Simulation summary

[rev-vdW-DF2] trigonal GeBi2Sb2Te7 (P-3m1), biaxial ε∥ = +3%, (0001) plane: lattice parameter along the a axis = 4.481 angstrom, c lattice constant = 23.13 angstrom, ρ = 6.716 g cm⁻³, nearest-neighbor distance averaged over all atoms = 3.092 angstrom, shortest Ge–neighbor distance in the first coordination shell = 3.057 angstrom, distance from germanium to the furthest atom in its first coordination sphere = 3.057 angstrom